Calculated properties

Within r²SCAN+rVV10 on rescaled rev-vdW-DF2 geometries, a layer of atomic N on the Si-terminated C54-TiSi2(111) surface (axes a < b < c, 4.4 N atoms/nm²) (remark: the same calculation in rev-vdW-DF2 missed its lab check on pure metals; the clean surface is partly reconstructed) is found to have a mean adsorption energy per N atom (N taken from gaseous NH3 minus 3/2 H2, negative if exothermic) of -0.46 eV. a layer of atomic N on the Pt(111) surface (4.2 × 10¹⁴ N atoms/cm²) was studied in BEEF-vdW on rescaled rev-vdW-DF2 geometries (remark: the same calculation in rev-vdW-DF2 missed its lab check on pure metals; metastable, as a structure with two adatoms bonded lies lower), where its mean adsorption energy per N atom (N taken from gaseous NH3 minus 3/2 H2, negative if exothermic) equals 1.38 eV.